Computed values

We ran HSEsol on a sheet of Hf4TiSSe9 (Cm) (1L) and found that its CBM depth below vacuum is 5.14 eV. Measurements on KO (Cmce) find a formation enthalpy of -496 kJ/mol for K2O2 (298 K). When KO (Cmce) is calculated with SCAN+rVV10 (remark: doubtful: it includes the strain energy of another functional's geometry), the heat of formation is -1.28 eV per atom. We ran r2SCAN+SOC on a Lu_Ca center in CaCo3B2 (P6/mmm) (1 out of 6) and found that its substitutional energy is -1.07 eV. When an Ag_Ti center in TiMnCu4Ga2 (P4/mmm) (1 out of 4) is calculated with r²SCAN, the cell parameter a is 4.235 Å, the lattice parameter c is 5.902 Å, the mean dopant–neighbour distance over the 14 closest atoms is 2.784 Å and the atomic volume change ΔΩ/Ω_0 is 0.708 %. Experimentally, Rb2Te (phase not stated) has an ionisation energy of 3.7 eV (photoemission threshold). When the (0 0 1) surface plane of anti-PbCl2-type Rb2Te (film thickness 10.9 Å) is calculated with HSE12s+SOC, the ionization potential (IP) is 3.40 eV. We ran DFT-LDA on the (11-20) surface of Zr2TiN (P63/mmc) (4.8 Å film) and found that its vacuum work function is 3.42 eV. We ran SevenNet-0 (machine-learned potential) on the (0 0 1) surface plane of Ta6Cr5Mn (Immm) (film thickness 6.5 Å) and found that its E_surf is 3.27 J/m^2. When IrPdGe (P4/nmm) is calculated with GGA-PBEsol, the cell parameter a is 3.837 Å and the lattice parameter c is 6.277 Å. When NbMo8 (I4/mmm) is calculated with HSE, the mean atomic volume is 15.6 Å³/atom. When the (100) surface of NpCu2Ge2 (I4/mmm) (4.0 Å film) is calculated with DFT-LDA, the vacuum work function is 4.42 eV. We ran GGA-PBEsol on the (1 1 0) surface plane of B2 YbIr (film thickness 11.6 Å) (remark: doubtful) and found that its density of states N(E) averaged over approximately E_F ± 0.2 eV is 4.205 states/eV per atom. When a Ge_Ga center (site 2 of 4) in Ga8PAs7 (R3) (1 out of 16) is calculated with DFT-LDA (remark: doubtful), the total spin moment per cell is 0.341 μ_B and the maximum atom-resolved spin moment is 0.025 μ_B.